Simulation summary

reaction MoOF4(g) + 2 H2O(g) → Mo(s) + 3/2 O2(g) + 4 HF(g) / CCSD(T) with measured sublimation enthalpies / change in enthalpy on reaction, ΔH, at 298 K: 7.12 eV
reaction Ru(dmpd)2(g) + 9 H2(g) → Ru(s) + 4 C2H4(g) + 6 CH4(g), dmpd: 2,4-dimethylpentadienyl / ωB97M-V with measured sublimation enthalpies (remark: this method missed its lab check) / change in enthalpy on reaction, ΔH, at 298 K: -4.68 eV